Simulation summary

- YRhBi2 (C2/m): HSE06 (remark: doubtful: the cells may differ in a second way, such as a distortion that only some of them made, so their differences needn't come from the stated change) density of states within about 0.4 eV of the Fermi level 0.555 states/eV per atom
- CoAuSn6 (R-3), iron dopant on a cobalt site (Fe_Co), 1/4 substitution: HSE06 (remark: doubtful) density of states within about 0.4 eV of the Fermi level 0.336 states/eV per atom
- NbRhPtPd (I-4m2), neutral niobium-on-palladium antisite (Nb_Pd), 32 atoms/cell: r²SCAN density of states within about 0.4 eV of the Fermi level 0.580 states/eV per atom
- Sc2ZnAl3 (P6_3/mmc), tin dopant on a zinc site (Sn_Zn), 1/6 substitution: PBEsol density of states within about 0.4 eV of the Fermi level 0.661 states/eV per atom
- Hf2TaSe4Te2 (P3m1), arsenic dopant on a tellurium site (As_Te) (next to 3 Hf), 1/8 substitution: MS1 density of states within about 0.4 eV of the Fermi level 0.331 states/eV per atom
- Ca3PdAl3Ge2 (P31m), As substituting for Ge, 1 in 6: SG4 density of states within about 0.4 eV of the Fermi level 0.317 states/eV per atom
- Ta3NbCo8 (P-4m2), molybdenum dopant on a tantalum site (Mo_Ta) (next to 12 Co and 4 Ta), 1/6 substitution: MS-B86bl density of states within about 0.4 eV of the Fermi level 1.110 states/eV per atom, spin polarisation near the Fermi level -2.41 %, net spin moment of the cell 23.34 μB, largest spin moment on one atom 1.363 μB
- D019 Fe3Ga (P63/mmc): r²SCAN density of states within about 0.4 eV of the Fermi level 0.618 states/eV per atom, spin polarisation near the Fermi level -44.59 %, largest spin moment on one atom 2.634 μB; vs experimental value: Fe3Ga (Fm-3m): ordered moment 2.18 μB (for Fe, 298 K, site D)
- Hf3CN2 (P4/mmm): r²SCAN density of states within about 0.4 eV of the Fermi level 0.238 states/eV per atom
- AuAgIn (P3m1), Zn substituting for In (site 4 of 4), 1 in 16: HSE06 density of states within about 0.4 eV of the Fermi level 0.248 states/eV per atom
- Pt12AuSb3 (P4/mmm), neutral Sb interstitial, 32-atom cell: r²SCAN+SOC (remark: doubtful: the cell's symmetry or starting geometry may have kept it from a lower structure) density of states within about 0.4 eV of the Fermi level 0.584 states/eV per atom
- LaW17C18 (R3m): PBEsol density of states within about 0.4 eV of the Fermi level 0.285 states/eV per atom
- Ti3IrO (I4/mcm): BLYP density of states within about 0.4 eV of the Fermi level 0.846 states/eV per atom
- Sc3Ni4Ge4 (Immm), As substituting for Ge (9-fold site), 1 in 12: PBEsol density of states within about 0.4 eV of the Fermi level 0.535 states/eV per atom
- L12 PdCu3 (Pm-3m), gold dopant on a copper site (Au_Cu), dopant: Au, 16.7%: WC density of states within about 0.4 eV of the Fermi level 0.343 states/eV per atom
- Al2AsSb (R-3m): r²SCAN+SOC density of states within about 0.4 eV of the Fermi level 0.322 states/eV per atom
- W2MoN3 (P1), neutral missing molybdenum atom (v_Mo), 36 atoms/cell: LDA density of states within about 0.4 eV of the Fermi level 0.449 states/eV per atom
- CrMn3S6 (R-3): LDA+U density of states within about 0.4 eV of the Fermi level 0.364 states/eV per atom, spin polarisation near the Fermi level 81.56 %, largest spin moment on one atom 3.929 μB
- BaIrO3 (C2/c), calcium dopant on a barium site (Ca_Ba) (10-fold site), 1/6 substitution: HSE06 density of states within about 0.4 eV of the Fermi level 0.366 states/eV per atom
- YZr2Pt9 (P4/mmm): PBEsol density of states within about 0.4 eV of the Fermi level 0.354 states/eV per atom
- V4AgGaC2 (P-6m2), nitrogen dopant on a carbon site (N_C), 1/8 substitution: BEEF-vdW density of states within about 0.4 eV of the Fermi level 0.658 states/eV per atom
- Hf3Rh2In3 (P31m), neutral rhodium-on-hafnium antisite (Rh_Hf), 48 atoms/cell: r²SCAN density of states within about 0.4 eV of the Fermi level 0.436 states/eV per atom
- HfTi5Nb2N8 (I4/mmm): HSE06 density of states within about 0.4 eV of the Fermi level 0.374 states/eV per atom
- Sc10Sb3Te3 (P-62m), iodine dopant on a tellurium site (I_Te), 1/6 substitution: r²SCAN density of states within about 0.4 eV of the Fermi level 0.762 states/eV per atom